DFT results

[r2SCAN+U] CaV2O4 [P2_1/m, monoclinic] (remark: without LO-TO splitting): highest-frequency Γ mode without LO–TO splitting = 664 cm-1
[r2SCAN+SOC] Ruddlesden–Popper Cs2SnI2Cl2 [I4/mmm], holes: Seebeck coefficient at 300 K and a carrier concentration of 1e+18 cm⁻³ = 428 uV/K, Seebeck coefficient at 300 K and a carrier concentration of 1e+19 cm⁻³ = 230 uV/K, Seebeck coefficient at 300 K and a carrier concentration of 1e+20 cm⁻³ = 56 uV/K
[r2SCAN] KPr(SO4)2 [P-1, triclinic]: ΔE_f = -2.3 eV atom⁻¹
[HSE06+SOC] strontium fluorosilicate [R-3m, rhombohedral], holes: (PF/τ)_max (300 K) = 8.3 ×10¹⁰ W/(m K² s), (PF/τ)_max (600 K) = 20 ×10¹⁰ W/(m K² s), (PF/τ)_max (900 K) = 28 ×10¹⁰ W/(m K² s)